{"compound": "ordered W0.5Mo0.5Ge0.75Si1.25", "space_group": "Pm, monoclinic", "method": "PBE", "remark": "doubtful: the average over energy may be far from the value at the Fermi level itself, and can even change the other way", "D(E) averaged from about 0.4 eV below to about 0.4 eV above E_F [states/eV per atom]": 0.167}
{"compound": "Ge3Bi2Te6", "space_group": "R3m, rhombohedral", "system": "biaxial ε_∥ = +1%, (0001) plane", "method": "r²SCAN+rVV10", "D(E) averaged from about 0.4 eV below to about 0.4 eV above E_F [states/eV per atom]": 0.232, "strain energy [meV atom⁻¹]": 1.275, "average in-plane stress (tensile positive) [GPa]": 0.694}
{"compound": "Ga3Al3N5P", "space_group": "P3m1, trigonal", "method": "rev-vdW-DF2", "D(E) averaged from about 0.4 eV below to about 0.4 eV above E_F [states/eV per atom]": 0.056}
{"compound": "Sn4Ge7Si", "space_group": "P3m1, trigonal", "system": "biaxial ε_∥ = +0.8%, (0001) plane", "method": "LDA", "D(E) averaged from about 0.4 eV below to about 0.4 eV above E_F [states/eV per atom]": 0.142, "average in-plane stress (tensile positive) [GPa]": 1.066}
{"compound": "ordered W0.375Mo0.625N", "space_group": "P-6m2, hexagonal", "system": "-0.75% uniaxial deformation along [0001]", "method": "PBEsol", "D(E) averaged from about 0.4 eV below to about 0.4 eV above E_F [states/eV per atom]": 0.381, "strain energy [meV atom⁻¹]": 1.293, "uniaxial tensile stress (negative in compression) [GPa]": -5.358}
{"compound": "Hf2W2AlC3", "space_group": "P-3m1, trigonal", "system": "biaxial ε_∥ = -1.5%, (0001) plane", "method": "r2SCAN", "D(E) averaged from about 0.4 eV below to about 0.4 eV above E_F [states/eV per atom]": 0.320, "strain energy [meV atom⁻¹]": 8.652, "average in-plane stress (tensile positive) [GPa]": -7.235}
{"compound": "Mn3GaN", "space_group": "Pm-3m, cubic", "system": "ferromagnetic (111) sheets with alternating magnetization", "expt.": "Mn3GaN (cubic, Pm-3m): ordered moment = 2.34 μB (for Mn, 4.2 K)", "method": "PBE", "D(E) averaged from about 0.4 eV below to about 0.4 eV above E_F [states/eV per atom]": 0.756, "max. atomic spin moment m_s [Bohr magnetons]": 1.290}
{"compound": "VFeNiSi", "space_group": "I-4m2, tetragonal", "system": "at 16 GPa", "method": "PW91", "D(E) averaged from about 0.4 eV below to about 0.4 eV above E_F [states/eV per atom]": 1.002, "max. atomic spin moment m_s [Bohr magnetons]": 0.904}
{"compound": "Ta4AlC3", "space_group": "P63/mmc", "system": "+1.2% biaxial strain in the (0001) plane", "method": "r²SCAN+SOC", "D(E) averaged from about 0.4 eV below to about 0.4 eV above E_F [states/eV per atom]": 0.294}
{"compound": "Si", "space_group": "Pm-3m", "method": "LDA+SOC", "remark": "doubtful", "D(E) averaged from about 0.4 eV below to about 0.4 eV above E_F [states/eV per atom]": 0.440}
{"compound": "ZrTi6N7", "space_group": "C2/m, monoclinic", "system": "biaxial ε_∥ = +0.8%, (001) plane", "method": "vdW-DF-cx", "D(E) averaged from about 0.4 eV below to about 0.4 eV above E_F [states/eV per atom]": 0.425}
{"compound": "Zr2SiN4", "space_group": "Imma, orthorhombic", "system": "in the unit cell of Ge2SiN4", "method": "PBEsol", "D(E) averaged from about 0.4 eV below to about 0.4 eV above E_F [states/eV per atom]": 0.049}
{"compound": "Cs2HgGeBr6", "space_group": "P4/mmm", "method": "PBEsol", "D(E) averaged from about 0.4 eV below to about 0.4 eV above E_F [states/eV per atom]": 0.073}
{"compound": "Ge2Si5C5", "space_group": "Cm, monoclinic", "method": "PBE", "D(E) averaged from about 0.4 eV below to about 0.4 eV above E_F [states/eV per atom]": 0.289}
{"compound": "WReS2Se2", "space_group": "P3m1, trigonal", "method": "PBE+D3(BJ)", "D(E) averaged from about 0.4 eV below to about 0.4 eV above E_F [states/eV per atom]": 0.416}
{"compound": "LiNiI4", "system": "2D slab", "method": "AM05", "D(E) averaged from about 0.4 eV below to about 0.4 eV above E_F [states/eV per atom]": 0.912}
{"compound": "Ga2NP", "space_group": "Cm, monoclinic", "system": "-1% uniaxial deformation along [100]", "method": "PBEsol", "D(E) averaged from about 0.4 eV below to about 0.4 eV above E_F [states/eV per atom]": 0.019, "strain energy [meV atom⁻¹]": 0.844, "uniaxial tensile stress (negative in compression) [GPa]": -1.743}
{"compound": "Mo3VS7Se", "space_group": "Cm, monoclinic", "method": "GFN1-xTB (tight binding)", "remark": "doubtful: it relaxed to a cell whose proportions differ from the given one's by over 8%", "D(E) averaged from about 0.4 eV below to about 0.4 eV above E_F [states/eV per atom]": 0.436}
{"compound": "ZrTaNbN3", "space_group": "C2/m, monoclinic", "method": "LDA", "remark": "doubtful: the cells may differ in a second way, such as a distortion that only some of them made, so their differences needn't come from the stated change", "D(E) averaged from about 0.4 eV below to about 0.4 eV above E_F [states/eV per atom]": 0.359}
{"compound": "Nb2VN3", "space_group": "P-6m2, hexagonal", "system": "biaxial ε_∥ = +1.2%, (0001) plane", "method": "r2SCAN", "D(E) averaged from about 0.4 eV below to about 0.4 eV above E_F [states/eV per atom]": 0.187, "strain energy [meV atom⁻¹]": 6.479, "average in-plane stress (tensile positive) [GPa]": 8.692}
{"compound": "T2-V5B2Si", "system": "+2.4% strain along the [100] axis, no transverse cell relaxation", "method": "PBEsol", "D(E) averaged from about 0.4 eV below to about 0.4 eV above E_F [states/eV per atom]": 0.498, "strain energy [meV atom⁻¹]": 9.218, "uniaxial tensile stress (negative in compression) [GPa]": 11.09}
{"compound": "CaMg4Yb", "space_group": "P-6m2, hexagonal", "method": "LAK", "D(E) averaged from about 0.4 eV below to about 0.4 eV above E_F [states/eV per atom]": 0.588}
{"compound": "Zr2WSiO8", "space_group": "R3m", "system": "+0.75% uniaxial strain along [0001]", "method": "PBEsol", "remark": "doubtful: the average over energy may be far from the value at the Fermi level itself, and can even change the other way", "D(E) averaged from about 0.4 eV below to about 0.4 eV above E_F [states/eV per atom]": 0.345}
{"compound": "NbW3S3Se5", "space_group": "Pm, monoclinic", "system": "+3.6% (001) biaxial strain, out-of-plane dimension fixed", "method": "r²SCAN+rVV10", "D(E) averaged from about 0.4 eV below to about 0.4 eV above E_F [states/eV per atom]": 0.220}
{"compound": "ordered Zr1.5Ti0.5N", "space_group": "Imma, orthorhombic", "system": "ordered, space group Ima2", "method": "LDA", "D(E) averaged from about 0.4 eV below to about 0.4 eV above E_F [states/eV per atom]": 0.527, "relative energy vs. Amm2 ordering [meV atom⁻¹]": 6.907}
{"compound": "V2Al5", "space_group": "P4/mbm, tetragonal", "system": "+1% (001) biaxial strain, out-of-plane dimension fixed", "method": "rev-vdW-DF2", "D(E) averaged from about 0.4 eV below to about 0.4 eV above E_F [states/eV per atom]": 0.601}
{"compound": "SnSb", "space_group": "P4/mmm, tetragonal", "method": "PBE", "remark": "doubtful", "D(E) averaged from about 0.4 eV below to about 0.4 eV above E_F [states/eV per atom]": 0.589, "energy difference ΔE with respect to the P-6m2 phase [meV atom⁻¹]": -109.0}
{"compound": "IrAl5", "space_group": "R-3c", "system": "+1.6% biaxial strain in the (0001) plane", "method": "PBE", "D(E) averaged from about 0.4 eV below to about 0.4 eV above E_F [states/eV per atom]": 0.443}
{"compound": "ordered Zr0.125Ti0.875Si", "space_group": "Amm2, orthorhombic", "method": "PBE", "D(E) averaged from about 0.4 eV below to about 0.4 eV above E_F [states/eV per atom]": 0.587}
{"compound": "ordered Zr5Al0.5Ga0.5Sb3", "space_group": "P-31m, trigonal", "method": "r2SCAN", "D(E) averaged from about 0.4 eV below to about 0.4 eV above E_F [states/eV per atom]": 0.448}
{"compound": "PbMn5SeTe5", "space_group": "P3m1, trigonal", "method": "PBE", "remark": "doubtful", "D(E) averaged from about 0.4 eV below to about 0.4 eV above E_F [states/eV per atom]": 0.335, "spin polarization near E_F [%]": -27.84}
{"compound": "CaPtGa", "space_group": "Pnma, orthorhombic", "system": "+2% uniaxial deformation along [100]", "method": "r2SCAN", "D(E) averaged from about 0.4 eV below to about 0.4 eV above E_F [states/eV per atom]": 0.524, "strain energy [meV atom⁻¹]": 1.851, "uniaxial tensile stress (negative in compression) [GPa]": 1.336}